Q: What does PBE0-D3(BJ)//ωB97X-D3(BJ) give for the gas-phase dissociative ionization e⁻ + LiCp → Li⁺ + Cp + 2 e⁻ (remark: not checked against measurements)?
A: The thermochemical onset at 0 K is 9.09 eV.

Task: estimate the HSE06 + transition-state theory with r2SCAN prefactors result for V_O in a-In-Ga-O (In:Ga = 2:1) (S3 (180-atom structural model)) (remark: a learned potential made the glass; not checked against measurements).
Answer: log₁₀ D_eff (cm² s⁻¹) at 200 °C, accounting for trapping in charge state 0, with the Fermi level at the conduction-band minimum -13.7, log₁₀ D_eff (cm² s⁻¹) at 300 °C, accounting for trapping in charge state 0, with the Fermi level at the conduction-band minimum -11.3 and log₁₀ D_eff (cm² s⁻¹) at 400 °C, accounting for trapping in charge state 0, with the Fermi level at the conduction-band minimum -9.6

Task: estimate the r2SCAN+rVV10 result for trisilylamine adsorbed on TiN(111), with a full layer of O in the places of the next N (coverage 1.08 per nm², intact) (remark: an idealized termination).
Answer: surface preparation energy (distortion to the adsorption geometry) 0.00 eV, E(adsorbate in adsorbed geometry) − E(relaxed free adsorbate) 0.06 eV, E_int between the deformed adsorbate and surface -0.58 eV and nonlocal vdW term of the adsorption energy -0.43 eV

Task: estimate the rev-vdW-DF2//r2SCAN+rVV10 result for the reaction O-H* + (O)2AlEt* → (O)3Al* + C2H6 (later ligand exchange; following O-H* + AlEt3 → O-AlEt2* + C2H6 and then O-H* + O-AlEt2* → (O)2AlEt* + C2H6; the grafted Al is bonded to two O of the surface) on amorphous SiO₂ surface bearing 4.1 OH groups per nm² (1.45 nm² supercell) (remark: not checked against measurements; may be largely strain; one patch of a glass that a learned potential made).
Answer: reaction energy ΔEr to the isolated products 0.88 eV

Q: What does r2SCAN give for an H atom (of a hydroxyl; nearest O at 0.974 and 2.14 Å; its O has Ga at 1.96 Å (which has 5 O), Ga at 2.02 Å (5 O), Ga at 2.30 Å (5 O)) at interstitial H (charge -1; as a hydroxyl; nearest metals Ga at 2.5 Å, Ga at 2.6 Å, Ga at 2.6 Å, Ga at 2.7 Å and Ga at 2.8 Å) in amorphous GaZnO_x (Ga/Zn = 5/1) (remark: such values missed their lab check, which had only other elements; a learned potential made the glass; metals trap two of the electrons, and in HSE06 such forms are almost never as stable as charge +1)?
A: The ²H quadrupole coupling C_Q (eQV_zz/h) is 0.267 MHz and the asymmetry parameter of the nuclear quadrupole interaction is 0.02.

Q: What does LAK on r2SCAN geometries give for a Ga atom (bonded to 4 O; 3.22 Å from the defect) at an O vacancy holding one H (charge +1; as H on metal; the missing O was bonded to 1 In, 1 Ga and 2 Zn; nearest metals Ga at 1.9 Å, Zn at 2.0 Å, In at 2.1 Å, Zn at 2.6 Å and Ga at 3.5 Å) in amorphous InGaZnO₄ cooled from the melt at 270 K/ps (remark: such values missed their lab check; a learned potential made the glass; the sign means little, as η is near 1)?
A: The C_Q(⁷¹Ga) is -20.2 MHz.

Q: What does PBEsol give for a rutile cell of 16 TiO₂ formula units with 2 Ti replaced with Al and 1 O atom removed (lowest arrangement found, (100) film at 0% biaxial strain, space group Cm, the ideal rutile cell's axes) (remark: the same calculation in r2SCAN+rVV10 missed its lab check; functionals give different space groups; r2SCAN+rVV10 missed a lab check of how strain shifts anatase's soft mode; undoped rutile TiO2 comes out much too soft)?
A: The soft phonon frequency for polarization along a is 66 cm^-1, the polar soft-mode frequency ωSM along b is 66 cm^-1, the wavenumber of the soft transverse optical phonon polarised along c is 66 cm^-1, the fraction of the a-axis ionic permittivity due to the soft mode is 0.26, the relative contribution of the soft mode to the lattice dielectric constant along b is 0.26 and the proportion of the ionic dielectric response along c arising from the soft phonon is 0.40.

Q: What does r2SCAN+rVV10//rev-vdW-DF2 give for the MoF₆ + SiI₃ → MoF₅ + SiFI₃ reaction with all species adsorbed on Si-terminated Mo₃Si(110) (remark: this method puts whole depositions too far uphill)?
A: The reaction energy relative to isolated adsorbed species, without coadsorbate interactions is -1.13 eV.

Q: What does HSE06 on r2SCAN geometries give for an O atom (bonded to 1 Ga and 3 Zn; 3.28 Å from the defect) at an O vacancy holding one H (charge +1; as H on metal; the missing O was bonded to 1 Ga and 3 Zn; nearest metals Zn at 1.7 Å, Zn at 1.9 Å, Zn at 2.2 Å, Ga at 2.9 Å and Zn at 2.9 Å) in amorphous phase of In-Ga-Zn-O with 1:3:6 cation stoichiometry (remark: such values missed their lab check; a learned potential made the glass)?
A: The oxygen-17 quadrupolar coupling C_Q is -3.00 MHz.

Q: What does transition-state theory on optB88-vdW//r2SCAN+rVV10 give for the reaction N-H* + BuCCH → N-(BuCCH·H)* (BuCCH = 1-hexyne) on a-Si₃N₄ surface bearing 4.3 NH₂ groups and 4.3 NH groups per nm² (A = 1.16 nm², P = 10 Pa) (remark: r2SCAN+rVV10 missed its lab check on sticking probabilities; its edge-sharing tetrahedra may be unusually reactive; one patch of a glass that a learned potential made; the slab has a lower form; with estimated vibrations)?
A: The log₁₀ of the net reaction rate per surface site (s⁻¹) at 150 °C, side reactions ignored is -12.3, the log₁₀ of the net reaction rate per surface site (s⁻¹) at 250 °C, side reactions ignored is -10.3, the log₁₀ of the net reaction rate per surface site (s⁻¹) at 350 °C, side reactions ignored is -8.8 and the log₁₀ of the net reaction rate per surface site (s⁻¹) at 450 °C, side reactions ignored is -7.8.

Task: estimate the transition-state theory on rev-vdW-DF2//r2SCAN+rVV10 result for the ligand transfer F* + SiCl2(CH3)2 → Cl* + SiFCl(CH3)2, which hands Cl to a top Hf atom (originally bonded to 5 F and 3 O) on fluorine-terminated m-HfO₂(-111) with a F surface density of 18.3 nm⁻² (1.31 nm² supercell) (remark: r2SCAN+rVV10 missed its lab check on barriers; a lower path may exist; the starting site has a lower form; the surface is metastable, as it has a lower form).
Answer: log10 of the reaction rate per free site (s⁻¹) from the gas at 1 Torr and 150 °C -11.9, log10 of the reaction rate per free site (s⁻¹) from the gas at 1 Torr and 250 °C -9.6, log10 of the reaction rate per free site (s⁻¹) from the gas at 1 Torr and 350 °C -8.0, lg(k/s⁻¹) at 150 °C, reactant already adsorbed -4.7, lg(k/s⁻¹) at 250 °C, reactant already adsorbed -1.6 and lg(k/s⁻¹) at 350 °C, reactant already adsorbed 0.6

Q: What does RPBE//r2SCAN+rVV10 give for the reaction ZnEt2 → ZnEt* + Et* (dissociative adsorption) on Mo(110) clean surface (1.12 nm² supercell) (remark: r2SCAN+rVV10 missed its lab check on barriers; the saddle may be that of another motion)?
A: The forward reaction barrier from the adsorbed state is -0.05 eV, the relative energy of the transition state (zero = separated reactants) is -0.40 eV, the barrier for the reverse reaction is 0.69 eV and the overall barrier height, largest energy difference between any state and a later, higher one is 0.00 eV.

Task: estimate the DLPNO-CCSD(T)/CBS//B3LYP-D4 plus ωB97M-V/SMD solvation result for Si–O bond cleavage by HF in the low-k organosilicate cluster model Si(CH₃)₂(OH)-OH in aqueous solution (3 additional explicit water molecules, 1 M etchant, associative mechanism) (remark: this method missed its lab check; the change with temperature is unreliable).
Answer: base-10 logarithm of the per-bond Eyring rate in s⁻¹ at 80 °C and an etchant concentration of 1 mol L⁻¹ -3.3

Q: What does r2SCAN give for polar orthorhombic (Pca21) ZrO2 with Ti on 6.25% of the cation sites ((001) film at +1% biaxial strain, one quasi-random Zr30Ti2O64 cell, lowest unconstrained path found for polarization reversal in 32 formula units) (remark: not checked against measurements; the path passes a structure below both polar states)?
A: The activation barrier for ferroelectric switching is 5.3 meV per formula unit.

Task: estimate the r2SCAN result for a Zn atom (bonded to 4 O; 3.20 Å from the defect) at an O vacancy (charge +2; the missing O was bonded to 2 In, 1 Ga and 1 Zn; nearest metals In at 1.9 Å, Zn at 2.0 Å, Ga at 2.4 Å, In at 2.6 Å and Zn at 3.2 Å) in amorphous phase of In-Ga-Zn-O with 1:1:4 cation stoichiometry (remark: such values missed their lab check; a learned potential made the glass).
Answer: C_Q(⁶⁷Zn) 31.1 MHz and asymmetry parameter of the nuclear quadrupole interaction 0.44

Task: estimate the HSE06 on r2SCAN geometries result for GaN (P63mc) at a doping level of 1.2×10²¹ cm⁻³ (2.78% substitution of N by Se) (regularly spaced neutral dopants, constrained to the pristine r2SCAN cell, no SO coupling) (remark: this method missed its lab check).
Answer: calculated energy gap change due to doping, between the band edges of host character -0.140 eV

Task: estimate the r2SCAN+rVV10 result for a loss peak (mostly the symmetric Ge-H stretch of GeH2 bonded to two Ge) in the infrared difference spectrum (after less before, reacting groups only, field normal to the surface, 20 cm-1 line width) of the step H* + H* → H2(g) (with both atoms from the first of two neighbouring top atoms that aren't dimerised (GeH-H and GeH-H); each site atom also has an outer H) on Ge(001)-(2×1):H surface (2.6 nm² surface cell) (remark: the product may have lower forms).
Answer: harmonic vibrational wavenumber ν̃ 2074 cm^-1

Task: estimate the HSE06 on r2SCAN+rVV10 geometries result for an unsupported 8-cation-layer ZrO₂ (112) slab cleaved from the tetragonal P42/nmc phase (Miller indices referred to a 3.6 × 3.6 × 5.2 Å cell, NH substituted for O, 3 per 37 Å² surface cell on each side) (remark: not checked against measurements; sensitive to the arrangement of H).
Answer: magnitude of the vacuum-level offset between the two faces 0.00 eV and IE shift vs. bare film (from bulk Ev, avg. of both faces) -0.72 eV

Q: What does B2GP-PLYP-D3(BJ)//ωB97X-D3(BJ) give for the gas-phase dissociative ionization e⁻ + CoCp(C2H4) → CoCp⁺ + C2H4 + 2 e⁻ (remark: not checked against measurements; spin-contaminated)?
A: The thermochemical onset at 0 K is 8.39 eV.

Task: estimate the transition-state theory on r2SCAN+rVV10 result for the reaction O-[C5H13O2Si]* + Ru(EtCp)2 → O-Ru(EtCp)* + [C5H13O2Si]EtCp (Ru(EtCp)2 = bis(ethylcyclopentadienyl)ruthenium) at a full inhibitor layer of trimethoxy(propyl)silane (bound by Si(nPr)(OMe)3 + H* → SiC5H13O2* + CH4O; 1.6 per nm²), less one molecule per cell, on a-Ta₂O₅ with an OH site density of 4.7 sites/nm² (A = 1.27 nm², P = 10 Pa) (remark: not checked against measurements; from a constrained structure, not a true saddle; one patch of a glass that a learned potential made; the final products' energy is unknown; the slab has a lower form; with estimated vibrations).
Answer: log₁₀ of the net reaction rate per surface site (s⁻¹) at 150 °C, side reactions ignored -54.0, log₁₀ of the net reaction rate per surface site (s⁻¹) at 250 °C, side reactions ignored -44.1 and log₁₀ of the net reaction rate per surface site (s⁻¹) at 350 °C, side reactions ignored -37.4

Task: estimate the TASK result for V_O–S complex near the a-SiO₂/a-InGaZnO₄ interface, model 2 (1.3 Å from interface 2 on the amorphous InGaZnO₄ side) (remark: one site in one model; a metastable level in HSE06; the glass itself may hold the carrier; includes a wider rearrangement of the stack; its depth differs with its charge; the same calculation in HSE06 missed its lab check).
Answer: ε(+3/+2) − E_VBM, a-InGaZnO₄ 0.12 eV and ε(+2/+1) − E_VBM, a-InGaZnO₄ 1.85 eV

Q: What does optB88-vdW on rev-vdW-DF2 geometries give for an ordered monolayer of the alkyne C14H26 (R-C≡CH → RCC* + ½ H2, R = dodecyl) on bare Cu(111) (3.64 molecules per nm², 1 per cell) (remark: not checked against measurements)?
A: The grafting energy per molecule from the vapour onto the ungrafted surface (favourable when negative) is -2.00 eV.

Task: estimate the r2SCAN + Boltzmann transport with a constant relaxation time result for InPd₂La₂ (P4/mbm) (geometry optimized at the r²SCAN level) (remark: this method missed its lab check on Hall coefficients for a constant mean free path; the mean Hall coefficient's sign depends on the scattering that is assumed).
Answer: ordinary Hall coefficient for B ∥ a and ωcτ ≪ 1 at 295 K (RH < 0 for electrons) -1.40 ×10⁻¹⁰ m³/C, 295 K low-field ordinary Hall coefficient (B along c, electrons negative, holes positive) -1.07 ×10⁻¹⁰ m³/C and low-field ordinary Hall constant at 295 K, averaged over field directions (positive if hole-like) -1.29 ×10⁻¹⁰ m³/C

Q: What does r2SCAN give for (11-20) surface of hexagonal close-packed ruthenium with one adsorbed titanium atom per surface cell (surface cell area 80 Å²)?
A: The avg. Ru-Ti bond length, deposit–substrate is 2.83 Å.

Q: What does PBE0-D3(BJ)/SMD//B3LYP-D4 give for HF-mediated Ge–Si bond scission in the SiGe model cluster GeH₂(OH)-SiH₃ in water (3 additional explicit waters, etchant concentration 1 mol/L, associative mechanism, alternative to the lowest-energy path located) (remark: this method missed its lab check; ωB97M-V's barriers for Ge and SiGe are far above those from measured etch rates)?
A: The Gibbs free energy barrier at 25 °C (largest rise from the reactants or any preceding minimum) is 150.9 kJ/mol.

Task: estimate the r2SCAN result for the 16 Ga atoms in amorphous phase of In-Ga-Zn-O with 4:2:3 cation stoichiometry (non-defective cell, melt-quench realization 6) (remark: such values missed their lab check; a learned potential made the glass).
Answer: ⁷¹Ga C_Q magnitude averaged over all sites 15.9 MHz, mean absolute ⁷¹Ga quadrupolar coupling constant C_Q over the 10 sites coordinated by 4 O atoms 17.4 MHz and mean absolute ⁷¹Ga quadrupolar coupling constant C_Q over the 6 sites coordinated by 5 O atoms 13.3 MHz

Task: estimate the CCSD(T)//ωB97X-D3(BJ) result for the gas-phase protolysis RhCp(CO)2 + CH3OH → Rh(CH3O)(CO)2 + CpH (remark: the same calculation in ωB97M-V missed its lab check on transition metals' reaction enthalpies).
Answer: molar reaction enthalpy ΔrH at T = 298 K 188.9 kJ/mol

Q: What does HSE06 give for YAuAl (Pnma) (r2SCAN structure, axes b < a < c)?
A: The areal ballistic conductance for transport normal to the (111) plane is 0.472 ×10¹⁵ S/m².

Task: estimate the r2SCAN result for a Zn atom (neighbours O at 1.90, 1.91, 1.98 and 2.11 Å; nearest metal In at 3.06 Å; 2.87 Å from the defect) at interstitial H (charge +1; as a hydroxyl; nearest metals In at 2.6 Å, In at 2.7 Å, Zn at 2.9 Å, In at 2.9 Å and In at 3.1 Å) in amorphous phase of In-Ga-Zn-O with 3:1:1 cation stoichiometry (remark: such values missed their lab check; a learned potential made the glass).
Answer: C_Q(⁶⁷Zn) 33.1 MHz and asymmetry parameter of the nuclear quadrupole interaction 0.13

Task: estimate the ωB97M-V/C-PCM//B3LYP-D4 result for the aqueous cleavage of the Si-O bond of Si(OH)2(O⁻)-OSiH3 (a cluster model of SiO2 in an alkali) by HF with H3O⁺ (3 further explicit waters, etchant at 1 mol/L, its parts already together, associative path) (remark: this method missed its lab check; the change with temperature is unreliable).
Answer: common logarithm of the transition-state theory (TST) rate per bond per second with 1 molar pre-associated etchant at 80 °C 7.2

Q: What does CCSD(T)//ωB97X-D3(BJ) give for the gas-phase dissociation SiH3(NHtBu) → SiH3 + NHtBu (remark: not checked against measurements)?
A: The bond dissociation energy D_0 is 4.11 eV.

Task: estimate the HSE06 result for an interstitial N₂ molecule in a-InGaZnO of composition In:Ga:Zn = 2:1:3 (at a site beside a void where it rests at charge 0 as an N2 molecule, with N bonded to Zn at 2.48 Å, and N bonded to Zn at 2.41 Å, Fermi level at the conduction band minimum, against N2 gas) (remark: a learned potential made the glass; not checked against measurements; without dispersion; one site in one model).
Answer: energy of formation for charge state 0 1.47 eV